Simulation summary

crystal & space group & theory & result \\
\hline
CuGaRhO4 & P4122 & DFT-HSE06 & calculated band gap 1.66 eV \\
Y3BO6 & Cmc21 & DFT-r2SCAN & electrons per atom (filled shells, Y 4d) 1.2; band centre from the valence band top (filled shells, Y 4d) -2.61 eV; electrons per atom (filled shells, B 2p) 1.0; band centre from the valence band top (filled shells, B 2p) -4.54 eV; electrons per atom (filled shells, O 2p) 4.9; band centre from the valence band top (filled shells, O 2p) -2.18 eV \\